DFT results

crystal  symmetry  case  method  remark  electron work function [eV]
Zr2V3Pt  P6_3/mmc  (10-10)-oriented surface, thickness t = 4.4 Å  WC  -  2.77
Ca4RhAu3  R-3m  (10-10) surface, 4.3 Å film  DFT (PBEsol)  -  2.67
IrNiSn4  P4/mmm  (101) surface, 7.2 Å film  BEEF-vdW  -  4.39
Y3Cu2In3  P-62m  (10-10)-oriented surface, thickness t = 6.5 Å  DFT-LDA  -  3.56
Hf3Pd5  P4/mmm  (110)-oriented surface, thickness t = 9.6 Å  DFT (PBEsol)  -  4.29
ZrNiGe  P63mc  (10-10) surface, 10.6 Å film  DFT-LDA  -  4.80
Zr2S  P-3m1  (11-20)-oriented surface, thickness t = 3.5 Å  r2SCAN meta-GGA  -  3.67
AuAg8  -  (110)-oriented slab, thickness ≈ 12 Å, indexed as {100} in the underlying cubic cell  vdW-DF2  -  4.72
LaRh2Zn5  Immm  (010)-oriented surface, thickness t = 3.7 Å  r2SCAN meta-GGA  -  3.95
CaPt2Ga2  P4/nmm  (100)-oriented surface, thickness t = 4.1 Å  vdW-DF3-opt2  -  3.95
V3Mo3Si2  R32  (10-10)-oriented surface, thickness t = 9.7 Å  HSE12s  -  4.12
AgInBi  Immm  (001)-oriented surface, thickness t = 17.6 Å  HSE06 hybrid DFT  -  4.28
NiAgCu2Al6  P3m1  (11-20)-oriented surface, thickness t = 6.2 Å  r2SCAN meta-GGA  -  4.63
ScVB4  -  (11-20) film, about 8 Å thick  DFT (PBEsol)  -  4.64
BaCaLa  P4/nmm  (100)-oriented surface, thickness t = 3.9 Å  DFT (PBEsol)  doubtful: a label or description may not fit the structure that was computed  2.49
SrAgCrTe3  P2_1/m  (010)-oriented surface, thickness t = 6.3 Å  DFT (PBEsol)  -  3.94
ruthenium monoboride  P-6m2  (11-20)-oriented surface, thickness t = 8.5 Å  optPBE-vdW  -  4.59
Ti2MoMn3  -  (110)-oriented slab, slab thickness of about 8 Å  r2SCAN meta-GGA  doubtful  4.57
Y2Pt6Al  -  (001)-oriented slab, ≈12-Å-thick layer with the outermost Pt substituted by Au, indices in the ordered crystal's lattice basis  DFT (PBEsol)  -  4.71
CuNb2Se6  C2/m  sheet, 2 layers  SCAN+rVV10  -  5.21
Hf4ZrC2N3  C2/m  (100)-oriented surface, thickness t = 4.7 Å  HSE06 hybrid DFT  -  4.13
Pd2ZnIn2  P4/mbm  (100)-oriented surface, thickness t = 6.9 Å  DFT (PBEsol)  -  4.38
LuMn2Ge2  I4/mmm  (100)-oriented surface, thickness t = 5.8 Å  r2SCAN meta-GGA  doubtful  4.41
LaIrAs2  R-3m  (11-20)-oriented surface, thickness t = 10.2 Å  r2SCAN meta-GGA  -  3.74
RhNi3Al4  P4/mmm  (110)-oriented surface, thickness t = 6.1 Å  r2SCAN meta-GGA  doubtful: the k-mesh, or the interpolation on it, may be too coarse  4.85
Sr8RhAu2  C2/m  (110)-oriented surface, thickness t = 7.6 Å  r2SCAN meta-GGA  -  2.60
HfZrMo  I4mm  (100)-oriented surface, thickness t = 6.7 Å  DFT (PBEsol)  doubtful: the cells may differ in a second way, such as a distortion that only some of them made, so their differences needn't come from the stated change  3.61
Cu2AsSe2S  Cmc21  (010) surface, 7.3 Å film  DFT (PBEsol)  -  5.39
Y5RuCu4  -  (110)-oriented slab, ≈7 Å thick, Cu → Ag substitution at the outermost Cu sites  DFT (PBEsol)  -  3.58
L21 GdCu2In  -  (110)-oriented surface, thickness t = 4.6 Å  DFT (PBEsol)  -  3.22
Cu2In2Sb  C2/m  (100) surface, 12.9 Å film  DFT (PBEsol)  -  4.12
MnPSe4  C2/m  2D form, 2-layer-thick film  HSE12s  -  5.49